Sr2ZnNbO6 (space group C2/m, monoclinic) by r2SCAN -> absolute value of eQV_zz/h at the zinc nucleus 0.767 MHz, highest ν_NQR(Zn) 0.229 MHz, Vzz at the Nb nucleus 0.82 ×10²¹ V/m², EFG asymmetry (Nb) 0.52, absolute value of eQV_zz/h at the niobium nucleus 6.32 MHz, highest ν_NQR(Nb) 1.03 MHz
La2Pt4CuZn3 (space group P-4m2, tetragonal) by r2SCAN -> absolute value of eQV_zz/h at the copper nucleus 0.784 MHz, highest ν_NQR(Cu) 0.392 MHz
HfTa2AlC2 (space group P63/mmc, hexagonal) by r2SCAN -> absolute value of eQV_zz/h at the tantalum nucleus 756 MHz, highest ν_NQR(Ta) 162 MHz, Vzz at the Al nucleus -4.07 ×10²¹ V/m², EFG asymmetry (Al) 0.00, absolute value of eQV_zz/h at the aluminum nucleus 14.4 MHz, highest ν_NQR(Al) 4.33 MHz
RbPbMgCl6 (space group P-31c, trigonal) by r2SCAN+rVV10 -> absolute value of eQV_zz/h at the chlorine nucleus 19.7 MHz, highest ν_NQR(Cl) 10.7 MHz